Task: estimate the RPBE result for rhombohedral lithium niobate (R3c).
Answer: calculated band-gap energy 3.52 eV
Experimentally, it has an optical gap of 3.8 eV (optical absorption).